Calculated properties

r2SCAN+rVV10 gives LiCa3AlAs2S2 (space group P21/c) a volume of 22 Å3/atom.